First-principles data

r2SCAN on HSE06 geometries predicts that rhenium in an interstitial position in Si (charge 0, spin 1/2, about D2 symmetry, nucleus: Si with 4 Si at 2.35 to 2.39 Å and 1 Re at 2.72 Å, 2.72 Å from the atom with the most spin, mean of 2 alike, the lower in isotropic coupling's size of 2 such) (remark: sensitive to the k-mesh) has a net spin on the atom (in its Voronoi cell) of 0.004 electrons.